First-principles data

* wurtzite magnesium telluride: DFT (PBE) conduction-band effective mass 0.17 m_0
* AlB₅N₆ in P6̄2m, -4.5% uniaxial strain along [1-100], other dimensions held: GFN1-xTB (tight binding) ΔE vs. the undeformed cell 45.23 meV per atom, σ_uniaxial (tensile > 0) -32.84 GPa